Simulation summary

BrKO₂S in Pmmn, boron dopant on a sulfur site | the study of a defect in DD-RSH-CAM (with r2SCAN+rVV10's lattice and size correction) | DD-RSH-CAM acceptor ionisation energy of the defect, measured from the valence band edge 0.75 eV | distance of the deepest charge transition level from the closer band edge, calculated with DD-RSH-CAM 0.75 eV
C₂HfTi₂ in R-3m | DFT-PBEsol | cell volume per atom 13 Å3/atom
(110)-oriented zinc orthotitanate surface in Imma | DFT-r2SCAN | γ_surf 1.0 J m⁻²
(10-12)-oriented HfN₂Zn surface in P3m1 | r2SCAN+rVV10 | γ_surf 1.8 J m⁻²
B₂Be₃Mo₂ in C2/m | DFT-r2SCAN | formation enthalpy -0.4 eV atom⁻¹
InSbS4 in I-4, neutral S vacancy | r2SCAN+rVV10 | vacancy-induced change in total magnetic moment 0.00 μB
VI2Br in C2/m | r2SCAN+rVV10 | calculated E_g 0.3 eV
Ba₃Cr₄O₃₂P₈Sb in P1 | r2SCAN+U | cell volume per atom 13 Å3/atom